Relaxed structures from a DFT study of a Ge vacancy near the interface of SiO2 on Si0.5Ge0.5(001) strained to Si

They can include metastable forms and reference structures, such as a clean host or a free molecule. Learned potentials proposed many of the starting structures, and made any amorphous part.

A periodic cell (Ge43H6O69Si89, charge +2), relaxed in HSE06:
207
Lattice="10.8886 0 0 0 10.8886 0 0.5626 0.159 30.5215" pbc="T T T"
O 2.893 8.143 0.172
O 8.402 2.661 0.305
Si 4.427 4.136 0.623
Si 1.72 7.066 0.592
Si 3.968 9.301 0.637
Si 1.354 1.2 0.715
Si 7.306 1.526 0.77
Si 7.57 7.313 0.799
Si 9.174 9.095 0.759
Si 9.481 3.768 0.867
Si 2.833 5.382 1.87
Ge 5.661 8.193 1.928
Ge 0.171 8.22 1.974
Si 2.835 10.84 2.035
Ge 5.741 2.777 2.06
Si 8.374 5.472 2.061
Si 8.304 10.805 2.126
Ge 0.156 2.613 2.184
Ge 4.237 6.747 3.295
Ge 4.238 1.37 3.386
Si 1.586 4.067 3.405
Si 7.048 4.132 3.484
Ge 9.794 6.777 3.48
Si 1.507 9.529 3.453
Si 6.906 9.515 3.472
Ge 9.652 1.251 3.555
Si 2.895 8.136 4.734
Si 2.916 2.766 4.822
Ge 5.564 5.404 4.815
Si 8.347 8.192 4.789
Si 8.36 2.748 4.857
Ge 0.27 5.37 4.913
Ge 0.165 10.8 4.938
Ge 5.587 10.857 4.882
Ge 1.558 1.388 6.229
Ge 7.008 1.362 6.242
Ge 7 6.766 6.196
Si 4.1 9.503 6.21
Si 4.245 4.087 6.277
Si 9.693 4.064 6.26
Ge 1.704 6.8 6.319
Si 9.637 9.467 6.277
Ge 5.693 8.313 7.499
Ge 5.62 2.728 7.637
Si 8.319 5.388 7.623
Ge 0.163 8.131 7.636
Si 8.315 10.843 7.645
Si 2.846 10.87 7.636
Ge 0.196 2.77 7.669
Si 3.07 5.449 7.803
Ge 4.184 1.371 9.016
Si 6.932 4.122 9.021
Ge 9.648 6.759 9.029
Si 1.52 9.51 9
Ge 9.641 1.374 9.06
Si 1.597 4.115 9.083
Si 6.947 9.549 9.1
Ge 5.336 5.527 10.2
Si 8.284 8.142 10.39
Si 2.87 2.729 10.456
Si 8.262 2.781 10.482
Ge 11.021 5.379 10.453
Si 2.765 8.282 10.548
Ge 11.022 10.829 10.501
Ge 5.535 10.907 10.453
Ge 6.857 6.806 11.74
Si 4.185 4.121 11.799
Si 9.568 9.471 11.806
Ge 1.536 1.358 11.859
Ge 6.896 1.416 11.877
Si 9.628 4.077 11.873
Ge 1.522 6.76 11.855
Si 4.163 9.591 11.863
Si 8.243 5.423 13.208
Ge 10.93 8.14 13.218
Ge 5.554 8.239 13.191
Si 8.198 10.804 13.166
Ge 11.031 2.734 13.26
Ge 5.538 2.837 13.335
Si 2.898 5.406 13.259
Si 2.826 10.902 13.332
Ge 9.581 1.245 14.491
Si 1.56 4.078 14.638
Ge 4.244 6.851 14.624
Si 1.444 9.448 14.564
Si 6.986 4.168 14.726
Ge 9.563 6.777 14.71
Si 6.889 9.54 14.654
Ge 4.148 1.419 14.799
Si 8.347 2.667 15.931
Si 10.908 10.727 15.861
Ge 11.076 5.394 16.042
Si 2.791 8.175 15.967
Ge 5.795 5.727 16.124
Si 8.221 8.234 16.063
Ge 5.589 10.897 16.15
Si 2.982 3.001 16.208
O 1.04 0.895 16.571
Si 10.047 3.617 17.211
Si 7.288 1.181 17.395
Si 4.199 4.603 17.351
Si 1.787 6.586 17.365
Si 3.962 9.612 17.358
Si 9.401 9.75 17.352
Si 0.768 2.012 17.718
O 2.261 2.663 17.683
Ge 6.927 7.183 17.789
O 3.015 5.625 17.86
O 8.382 10.939 17.862
H 3.033 10.572 18.012
H 9.592 4.041 18.543
O 4.993 3.983 18.618
O 6.78 2.032 18.679
O 1.069 7.214 18.669
O 9.956 8.947 18.658
Si 5.324 8.573 18.908
O 11.177 1.236 19.041
Si 6.298 3.411 19.379
O 7.522 4.483 19.4
Si 10.614 7.676 19.433
O 9.581 6.416 19.454
Si 8.011 6.017 19.672
O 5.92 9.869 19.725
O 4.755 7.538 20.042
Si 10.922 1.258 20.641
O 5.833 3.105 20.869
O 11.047 8.164 20.901
O 9.339 1.2 21.014
O 0.682 2.626 21.157
O 7.759 6.311 21.25
Si 5.645 10.417 21.237
O 0.709 10.793 21.23
O 4.652 0.792 21.295
O 3.26 2.973 21.532
Si 4.577 7.672 21.659
Si 4.714 2.344 21.75
O 7.053 10.894 21.831
O 1.602 4.977 21.923
Si 10.945 9.455 21.874
O 3.058 7.265 22.007
Si 8.604 0.258 22.124
Si 1.784 3.358 22.077
O 4.948 9.201 22.053
O 9.367 9.722 22.123
O 5.551 6.685 22.472
Si 7.037 6.106 22.697
Si 2.344 6.08 22.843
O 6.995 4.55 23.149
O 5.232 2.523 23.271
O 0.8 9.166 23.265
O 8.742 0.946 23.567
O 1.505 2.823 23.569
O 3.485 5.255 23.637
O 1.357 6.71 23.946
O 7.743 6.95 23.882
Si 6.22 3.493 24.112
H 1.952 3.22 24.32
Si 0.684 8.083 24.454
O 10.041 7.772 24.772
Si 8.107 1.206 25.018
O 7.223 2.557 24.958
O 5.349 4.344 25.177
Si 3.936 5.111 25.168
Si 8.615 7.222 25.216
O 7.208 10.806 25.459
O 2.764 4.201 25.833
O 1.385 8.654 25.774
O 4.073 6.557 25.856
O 9.339 1.444 26.038
O 8.778 5.824 26.036
O 7.97 8.358 26.183
O 5.457 8.824 26.235
Si 6.902 9.547 26.434
H 2.858 10.619 26.391
O 0.796 2.663 26.689
Si 4.563 7.657 26.932
Si 2.171 9.445 26.937
Si 2.068 3.55 27.13
Si 10.185 2.229 27.154
O 9.405 3.614 27.512
Si 9.013 5.191 27.502
O 3.265 8.398 27.56
O 3.166 2.619 27.863
O 5.34 4.157 27.943
O 6.936 10.157 27.948
O 1.656 4.749 28.123
O 5.425 6.841 28.052
O 1.121 9.946 28.073
O 10.223 6.028 28.223
O 5.43 1.46 28.283
O 7.644 5.372 28.341
O 10.372 1.177 28.389
Si 4.617 2.829 28.528
Si 6.061 5.459 28.602
Si 6.198 0.231 29.008
Si 0.618 5.524 29.07
Si 11.049 10.759 29.076
O 9.949 9.738 29.716
O 1.444 6.709 29.805
H 7.866 7.174 29.9
O 5.134 10.232 29.859
O 7.285 0.903 29.997
O 4.462 3.134 30.12
O 10.945 4.488 30.17
O 5.805 5.379 30.218
H 2.541 2.241 30.258
O 0.972 0.324 30.404

A periodic cell (Ge43H6O69Si89, charge +1, net moment 1 μB), relaxed in HSE06:
207
Lattice="10.8886 0 0 0 10.8886 0 0.5626 0.159 30.5215" pbc="T T T"
O 2.846 8.123 0.179
O 8.356 2.637 0.304
Si 4.4 4.116 0.645
Si 1.679 7.044 0.619
Si 3.927 9.279 0.646
Si 1.321 1.187 0.722
Si 7.264 1.506 0.796
Si 7.512 7.314 0.793
Si 9.138 9.08 0.769
Si 9.435 3.75 0.863
Si 2.809 5.369 1.885
Si 8.308 5.46 2.035
Ge 0.119 8.191 2.007
Ge 5.62 8.189 1.956
Si 2.797 10.818 2.033
Ge 5.695 2.747 2.09
Si 8.266 10.783 2.146
Ge 0.111 2.598 2.178
Ge 4.205 6.735 3.324
Ge 4.205 1.308 3.406
Si 1.543 4.049 3.393
Si 7.006 4.127 3.492
Ge 9.684 6.759 3.49
Si 1.483 9.508 3.465
Si 6.867 9.506 3.509
Ge 9.619 1.235 3.563
Si 2.876 2.724 4.791
Si 2.881 8.136 4.772
Si 8.316 2.732 4.858
Ge 0.193 5.356 4.866
Ge 5.544 5.404 4.851
Si 8.254 8.159 4.86
Ge 0.13 10.775 4.941
Ge 5.527 10.803 4.941
Ge 1.534 1.36 6.22
Ge 6.965 1.351 6.25
Si 4.182 4.047 6.231
Si 9.665 4.041 6.246
Ge 1.602 6.776 6.249
Ge 6.88 6.792 6.32
Si 4.135 9.399 6.323
Si 9.597 9.455 6.287
Ge 5.586 2.75 7.634
Si 8.32 5.395 7.606
Ge 0.154 8.139 7.633
Si 2.849 10.858 7.621
Ge 0.153 2.728 7.662
Si 2.923 5.388 7.669
Si 8.265 10.82 7.652
Ge 5.428 8.038 7.916
Ge 9.611 1.342 9.046
Ge 4.188 1.359 9.013
Si 1.556 4.079 9.038
Si 6.953 4.127 8.999
Ge 9.646 6.764 9.029
Si 1.537 9.51 8.993
Si 6.921 9.514 9.084
Ge 5.524 5.611 10.275
Si 2.897 2.764 10.423
Ge 11.054 5.395 10.431
Si 8.325 8.189 10.395
Si 2.927 8.261 10.425
Si 8.285 2.794 10.478
Ge 5.578 10.924 10.45
Ge 11.057 10.85 10.483
Ge 1.581 1.384 11.839
Si 4.225 4.174 11.753
Ge 1.606 6.79 11.779
Ge 6.977 6.849 11.81
Si 9.62 9.5 11.803
Si 4.199 9.608 11.846
Ge 6.925 1.437 11.877
Si 9.668 4.096 11.859
Ge 11.071 2.75 13.243
Si 2.936 5.437 13.228
Si 8.326 5.437 13.239
Ge 11.009 8.152 13.173
Ge 5.599 8.273 13.192
Si 8.238 10.825 13.162
Ge 5.568 2.877 13.312
Si 2.868 10.918 13.312
Ge 9.62 1.27 14.485
Si 1.484 9.469 14.548
Si 1.603 4.102 14.613
Ge 4.281 6.874 14.608
Si 7.023 4.188 14.719
Ge 9.648 6.805 14.703
Si 6.929 9.566 14.655
Ge 4.181 1.448 14.779
Si 10.943 10.741 15.849
Si 8.38 2.686 15.926
Ge 11.136 5.411 16.038
Si 2.826 8.193 15.957
Ge 5.827 5.743 16.111
Si 8.27 8.249 16.05
Ge 5.627 10.929 16.139
Si 3.015 3.024 16.193
O 1.076 0.895 16.581
Si 10.085 3.639 17.196
Si 4.236 4.62 17.338
Si 4.002 9.633 17.34
Si 9.438 9.765 17.34
Si 7.326 1.196 17.39
Si 1.834 6.601 17.364
Si 0.798 2.028 17.707
O 2.289 2.684 17.671
Ge 6.964 7.197 17.772
O 3.067 5.651 17.871
O 8.418 10.951 17.861
H 3.077 10.582 18.015
H 9.641 4.064 18.533
O 5.029 3.989 18.605
O 6.821 2.038 18.685
O 1.105 7.223 18.67
O 9.994 8.964 18.652
Si 5.358 8.585 18.887
O 11.203 1.266 19.043
Si 6.331 3.421 19.368
O 7.556 4.492 19.398
Si 10.646 7.688 19.422
O 9.61 6.432 19.458
Si 8.036 6.032 19.661
O 5.951 9.878 19.716
O 4.779 7.555 20.028
Si 10.936 1.276 20.637
O 5.856 3.121 20.861
O 11.073 8.174 20.896
O 9.352 1.221 21.018
O 0.695 2.639 21.169
O 7.778 6.313 21.245
Si 5.657 10.433 21.218
O 0.715 10.806 21.228
O 4.66 0.808 21.268
O 3.277 2.994 21.517
Si 4.596 7.689 21.642
Si 4.73 2.359 21.729
O 7.056 10.923 21.825
O 1.617 4.99 21.926
Si 10.947 9.465 21.862
O 3.079 7.275 21.997
O 4.957 9.222 22.039
Si 8.61 0.269 22.113
Si 1.804 3.371 22.077
O 9.363 9.728 22.088
O 5.569 6.708 22.464
Si 7.051 6.118 22.689
Si 2.361 6.097 22.839
O 6.992 4.565 23.155
O 5.238 2.528 23.254
O 0.775 9.182 23.267
O 8.749 0.926 23.572
O 1.538 2.831 23.569
O 3.495 5.271 23.641
O 1.37 6.733 23.933
O 7.764 6.961 23.872
Si 6.218 3.496 24.106
H 1.969 3.238 24.325
Si 0.686 8.096 24.455
O 10.055 7.761 24.801
O 7.225 2.554 24.941
Si 8.1 1.196 25.016
O 5.338 4.328 25.179
Si 3.931 5.106 25.175
Si 8.615 7.223 25.223
O 7.189 10.805 25.459
O 2.747 4.202 25.829
O 1.405 8.675 25.76
O 4.072 6.547 25.869
O 9.329 1.433 26.037
O 8.752 5.821 26.038
O 7.965 8.366 26.177
O 5.449 8.811 26.25
Si 6.889 9.546 26.443
H 2.859 10.627 26.442
O 0.779 2.662 26.684
Si 4.554 7.646 26.952
Si 2.163 9.444 26.957
Si 2.05 3.548 27.13
Si 10.171 2.22 27.157
O 9.384 3.604 27.501
Si 8.993 5.182 27.504
O 3.252 8.385 27.571
O 3.149 2.615 27.853
O 5.325 4.141 27.95
O 6.919 10.158 27.953
O 1.634 4.744 28.122
O 5.41 6.824 28.07
O 1.086 9.922 28.073
O 10.205 6.019 28.214
O 5.395 1.44 28.294
O 7.625 5.358 28.344
O 10.359 1.165 28.384
Si 4.593 2.817 28.539
Si 6.045 5.439 28.622
Si 6.163 0.211 29.025
Si 0.589 5.505 29.078
Si 11.021 10.742 29.084
O 9.915 9.73 29.721
O 1.407 6.684 29.824
H 7.787 7.219 29.888
O 5.099 10.192 29.851
O 7.239 0.884 30.018
O 4.426 3.126 30.125
O 10.894 4.453 30.147
O 5.792 5.35 30.232
H 2.505 2.225 30.26
O 0.953 0.303 30.4

A periodic cell (Ge43H6O69Si89), relaxed in HSE06:
207
Lattice="10.8886 0 0 0 10.8886 0 0.5626 0.159 30.5215" pbc="T T T"
O 2.858 8.153 0.17
O 8.37 2.663 0.277
Si 4.402 4.131 0.641
Si 1.692 7.07 0.61
Si 3.934 9.313 0.648
Si 1.321 1.235 0.703
Si 7.283 1.524 0.769
Si 9.454 3.769 0.848
Si 7.51 7.333 0.784
Si 9.138 9.094 0.753
Si 2.809 5.385 1.879
Si 8.343 5.484 2.013
Ge 0.123 8.221 1.976
Ge 5.624 8.216 1.952
Si 2.806 10.884 2.012
Ge 5.715 2.759 2.058
Si 8.28 10.807 2.126
Ge 0.109 2.615 2.186
Ge 4.209 6.754 3.306
Ge 4.215 1.367 3.404
Si 1.541 4.068 3.4
Si 7.055 4.115 3.447
Si 1.46 9.572 3.412
Ge 9.717 6.786 3.472
Si 6.883 9.541 3.494
Ge 9.622 1.249 3.571
Si 2.843 8.193 4.683
Si 2.887 2.773 4.819
Ge 5.599 5.394 4.768
Si 8.288 8.188 4.827
Si 8.332 2.739 4.878
Ge 0.195 5.376 4.878
Ge 5.535 10.853 4.912
Ge 0.136 10.806 4.957
Si 4.231 4.122 6.214
Ge 1.614 6.835 6.201
Ge 6.923 6.794 6.22
Si 4.109 9.445 6.21
Ge 1.551 1.379 6.25
Ge 6.963 1.372 6.277
Si 9.668 4.061 6.279
Si 9.603 9.474 6.302
Si 8.277 5.408 7.622
Si 3.221 5.744 7.597
Ge 5.186 7.806 7.629
Ge 0.174 8.152 7.648
Si 2.851 10.823 7.632
Ge 0.239 2.821 7.695
Ge 5.579 2.791 7.657
Si 8.203 10.768 7.683
Ge 4.184 1.355 9.008
Ge 9.626 1.351 9.049
Si 1.745 4.269 9.004
Ge 9.648 6.757 9.026
Si 6.749 9.331 9.008
Si 6.851 4.226 9.07
Si 1.635 9.404 9.06
Si 2.918 2.794 10.419
Ge 0.197 5.398 10.425
Ge 5.341 5.691 10.437
Si 8.252 8.137 10.372
Ge 5.533 10.84 10.422
Si 8.246 2.809 10.468
Si 3.057 8.029 10.49
Ge 11.076 10.799 10.468
Ge 1.575 1.383 11.811
Ge 6.904 1.382 11.84
Si 9.677 4.079 11.841
Si 9.575 9.472 11.771
Si 4.228 4.114 11.856
Ge 1.565 6.775 11.861
Ge 6.972 6.804 11.868
Si 4.164 9.562 11.872
Ge 11.064 2.728 13.235
Ge 10.949 8.133 13.19
Ge 5.604 8.268 13.221
Si 8.223 10.8 13.152
Ge 5.569 2.797 13.344
Si 2.898 5.388 13.282
Si 8.346 5.409 13.262
Si 2.855 10.91 13.309
Ge 9.607 1.248 14.476
Si 1.451 9.463 14.537
Ge 4.267 6.854 14.614
Si 1.571 4.061 14.657
Si 7.031 4.141 14.719
Ge 9.631 6.786 14.742
Si 6.925 9.558 14.679
Ge 4.166 1.411 14.809
Si 8.38 2.653 15.941
Si 2.797 8.177 15.947
Si 10.926 10.727 15.851
Ge 11.117 5.389 16.075
Ge 5.822 5.708 16.101
Si 8.256 8.234 16.076
Si 3.004 2.994 16.218
Ge 5.613 10.901 16.17
O 1.059 0.883 16.585
Si 10.072 3.612 17.227
Si 4.229 4.603 17.338
Si 3.976 9.604 17.347
Si 7.318 1.173 17.405
Si 1.827 6.584 17.371
Si 9.429 9.751 17.353
Si 0.794 2.008 17.718
O 2.29 2.647 17.706
Ge 6.939 7.176 17.772
O 3.073 5.648 17.878
O 8.408 10.93 17.892
H 3.062 10.554 18.037
O 5.019 3.978 18.616
H 9.618 4.004 18.572
O 6.821 2.028 18.701
O 1.107 7.205 18.69
O 10.001 8.959 18.67
Si 5.332 8.553 18.886
O 11.206 1.233 19.053
Si 6.323 3.412 19.372
O 7.544 4.485 19.422
Si 10.644 7.673 19.427
O 9.6 6.423 19.465
Si 8.022 6.031 19.657
O 5.929 9.847 19.723
O 4.759 7.532 20.043
Si 10.931 1.251 20.639
O 5.845 3.107 20.867
O 11.066 8.153 20.91
O 9.345 1.192 21.013
O 0.679 2.616 21.183
O 7.768 6.323 21.247
Si 5.649 10.407 21.221
O 0.713 10.789 21.245
O 4.66 0.789 21.285
O 3.266 2.967 21.524
Si 4.725 2.342 21.733
Si 4.582 7.673 21.651
O 7.054 10.888 21.827
O 1.609 4.971 21.921
Si 10.947 9.445 21.872
O 3.063 7.267 22.011
Si 8.605 0.247 22.113
Si 1.794 3.352 22.078
O 4.947 9.203 22.054
O 9.366 9.711 22.116
O 5.553 6.688 22.474
Si 7.043 6.112 22.684
Si 2.348 6.079 22.837
O 6.998 4.555 23.143
O 5.232 2.524 23.26
O 0.789 9.163 23.273
O 8.742 0.931 23.56
O 1.532 2.826 23.578
O 3.488 5.254 23.633
O 1.355 6.703 23.938
O 7.744 6.952 23.878
Si 6.22 3.494 24.099
H 1.979 3.235 24.323
Si 0.681 8.074 24.455
O 10.042 7.756 24.781
O 7.225 2.555 24.94
Si 8.103 1.2 25.008
O 5.349 4.341 25.168
Si 3.936 5.107 25.165
Si 8.607 7.22 25.219
O 7.197 10.806 25.45
O 2.761 4.196 25.821
O 4.069 6.554 25.85
O 1.39 8.641 25.77
O 9.337 1.443 26.022
O 8.755 5.823 26.04
O 7.965 8.367 26.173
O 5.45 8.816 26.226
Si 6.889 9.55 26.433
H 2.849 10.609 26.395
O 0.784 2.674 26.677
Si 4.559 7.651 26.933
Si 2.16 9.436 26.944
Si 10.177 2.228 27.148
Si 2.058 3.556 27.125
O 9.387 3.609 27.492
Si 8.999 5.187 27.507
O 3.26 8.39 27.557
O 3.153 2.621 27.85
O 5.326 4.151 27.936
O 6.914 10.161 27.939
O 5.422 6.831 28.042
O 1.647 4.768 28.098
O 1.098 9.936 28.06
O 10.212 6.022 28.214
O 5.405 1.453 28.277
O 7.629 5.359 28.341
O 10.365 1.171 28.368
Si 4.599 2.826 28.535
Si 6.047 5.447 28.613
Si 6.173 0.225 29.015
Si 0.607 5.518 29.072
Si 11.033 10.755 29.076
O 9.925 9.744 29.701
O 1.424 6.703 29.807
O 5.108 10.218 29.844
H 7.784 7.236 29.879
O 7.27 0.899 29.982
O 4.436 3.135 30.117
O 10.932 4.448 30.129
H 2.453 2.299 30.231
O 5.781 5.369 30.216
O 0.972 0.329 30.379

A periodic cell (Ge43H6O69Si89, net moment 2 μB), relaxed in HSE06:
207
Lattice="10.8886 0 0 0 10.8886 0 0.5626 0.159 30.5215" pbc="T T T"
O 2.872 8.134 0.167
O 8.374 2.657 0.288
Si 4.409 4.139 0.645
Si 1.701 7.061 0.616
Si 1.332 1.206 0.724
Si 3.944 9.295 0.652
Si 7.283 1.526 0.786
Si 7.524 7.33 0.799
Si 9.153 9.093 0.77
Si 9.45 3.765 0.866
Si 2.817 5.383 1.893
Si 8.33 5.477 2.037
Ge 0.143 8.21 1.993
Ge 5.634 8.208 1.966
Si 2.811 10.841 2.03
Ge 5.716 2.775 2.072
Si 8.284 10.805 2.137
Ge 0.119 2.61 2.185
Ge 4.216 6.749 3.329
Ge 4.219 1.352 3.385
Si 1.547 4.062 3.407
Si 7.024 4.14 3.489
Ge 9.723 6.777 3.475
Si 1.494 9.528 3.459
Si 6.89 9.535 3.505
Ge 9.628 1.25 3.573
Si 2.888 2.74 4.802
Ge 5.565 5.414 4.848
Si 2.887 8.159 4.764
Si 8.298 8.179 4.832
Si 8.328 2.749 4.869
Ge 0.202 5.374 4.883
Ge 0.145 10.791 4.948
Ge 5.542 10.861 4.906
Ge 1.548 1.365 6.242
Si 4.192 4.068 6.238
Ge 6.975 1.375 6.264
Si 9.665 4.058 6.27
Ge 1.622 6.791 6.255
Ge 6.933 6.825 6.266
Si 4.165 9.46 6.26
Si 9.618 9.468 6.297
Si 8.292 5.409 7.62
Ge 0.172 8.143 7.649
Si 2.858 10.835 7.631
Ge 0.17 2.747 7.677
Ge 5.584 2.767 7.652
Si 2.974 5.44 7.688
Si 8.275 10.831 7.665
Ge 5.444 8.07 7.763
Ge 4.185 1.355 9.018
Si 1.585 4.104 9.04
Si 6.873 4.201 9.04
Ge 9.647 6.761 9.033
Si 1.613 9.431 9.036
Si 6.906 9.497 9.044
Ge 9.622 1.352 9.06
Ge 5.344 5.681 10.32
Si 2.891 2.755 10.437
Ge 11.05 5.385 10.441
Si 3.029 8.075 10.435
Si 8.29 8.168 10.385
Ge 5.559 10.884 10.442
Si 8.246 2.811 10.47
Ge 11.072 10.805 10.47
Ge 1.569 1.36 11.837
Si 4.213 4.139 11.804
Ge 1.578 6.775 11.822
Ge 6.942 6.818 11.808
Si 9.599 9.478 11.793
Si 4.177 9.562 11.843
Ge 6.905 1.414 11.864
Si 9.652 4.084 11.858
Ge 11.057 2.731 13.237
Si 8.308 5.426 13.24
Ge 10.975 8.13 13.185
Ge 5.599 8.265 13.202
Si 8.227 10.81 13.154
Ge 5.554 2.836 13.329
Si 2.903 5.401 13.258
Si 2.862 10.891 13.307
Ge 9.607 1.253 14.483
Si 1.463 9.454 14.546
Si 1.575 4.072 14.637
Ge 4.266 6.859 14.606
Si 7.013 4.164 14.718
Ge 9.622 6.789 14.716
Si 6.921 9.558 14.663
Ge 4.165 1.419 14.79
Si 10.929 10.726 15.848
Si 8.37 2.667 15.93
Si 2.807 8.176 15.956
Ge 11.112 5.396 16.053
Ge 5.812 5.721 16.107
Si 8.254 8.238 16.062
Si 3.001 3 16.203
Ge 5.614 10.91 16.152
O 1.061 0.878 16.589
Si 10.068 3.62 17.21
Si 4.221 4.603 17.336
Si 3.984 9.613 17.344
Si 9.426 9.753 17.343
Si 7.315 1.18 17.394
Si 1.821 6.584 17.365
Si 0.788 2.015 17.709
O 2.282 2.659 17.69
Ge 6.941 7.185 17.77
O 3.056 5.636 17.879
O 8.409 10.939 17.877
H 3.066 10.562 18.029
O 5.013 3.976 18.612
H 9.622 4.023 18.554
O 6.816 2.029 18.694
O 1.098 7.208 18.681
O 9.99 8.959 18.662
Si 5.34 8.566 18.887
O 11.199 1.252 19.05
Si 6.32 3.413 19.366
O 7.54 4.487 19.413
Si 10.637 7.677 19.42
O 9.597 6.424 19.463
Si 8.018 6.032 19.654
O 5.937 9.858 19.727
O 4.764 7.543 20.041
Si 10.927 1.262 20.637
O 5.846 3.11 20.863
O 11.061 8.16 20.902
O 9.342 1.204 21.016
O 0.679 2.624 21.186
O 7.765 6.32 21.245
Si 5.649 10.417 21.224
O 0.707 10.796 21.236
O 4.656 0.795 21.283
O 3.266 2.977 21.521
Si 4.585 7.681 21.65
Si 4.724 2.349 21.731
O 7.05 10.903 21.835
O 1.609 4.978 21.925
Si 10.942 9.452 21.863
O 3.066 7.271 22.009
Si 8.603 0.256 22.115
Si 1.795 3.359 22.079
O 4.946 9.211 22.054
O 9.361 9.717 22.106
O 5.556 6.698 22.476
Si 7.043 6.116 22.686
Si 2.349 6.086 22.84
O 6.993 4.56 23.147
O 5.23 2.529 23.258
O 0.783 9.17 23.265
O 8.747 0.931 23.566
O 1.538 2.829 23.579
O 3.486 5.26 23.638
O 1.356 6.715 23.937
O 7.752 6.955 23.876
Si 6.217 3.497 24.1
H 1.979 3.243 24.325
Si 0.682 8.086 24.452
O 10.044 7.767 24.788
O 7.223 2.557 24.938
Si 8.104 1.203 25.012
O 5.343 4.339 25.171
Si 3.934 5.111 25.17
Si 8.61 7.224 25.221
O 7.198 10.81 25.456
O 2.755 4.207 25.83
O 1.398 8.66 25.76
O 4.073 6.559 25.851
O 9.337 1.449 26.026
O 8.761 5.827 26.039
O 7.963 8.369 26.176
O 5.45 8.824 26.236
Si 6.891 9.554 26.441
H 2.855 10.62 26.411
O 0.787 2.67 26.685
Si 4.559 7.655 26.937
Si 2.162 9.443 26.946
Si 2.059 3.556 27.134
Si 10.177 2.229 27.155
O 9.391 3.613 27.497
Si 9.004 5.192 27.509
O 3.257 8.391 27.558
O 3.161 2.623 27.852
O 5.335 4.152 27.939
O 6.922 10.167 27.947
O 5.423 6.833 28.044
O 1.644 4.756 28.117
O 1.092 9.935 28.059
O 10.219 6.027 28.212
O 5.406 1.452 28.288
O 7.634 5.368 28.341
O 10.36 1.168 28.373
Si 4.605 2.829 28.541
Si 6.051 5.451 28.615
Si 6.176 0.225 29.026
Si 0.605 5.519 29.082
Si 11.031 10.752 29.081
O 9.93 9.739 29.715
O 1.429 6.7 29.814
H 7.798 7.237 29.893
O 5.115 10.209 29.852
O 7.263 0.903 30
O 4.44 3.146 30.12
O 10.914 4.466 30.146
O 5.786 5.377 30.218
H 2.509 2.255 30.266
O 0.975 0.327 30.38
